DFT results

[PET-OMAD-S (machine-learned potential)] tetragonal ordered Ge0.1Si0.9 (space group I-4m2, No. 119): atomic volume = 20 Å3/atom
[DFT-PBE] rhombohedral Al2NP (space group R3m, No. 160): atomic volume = 15 Å3/atom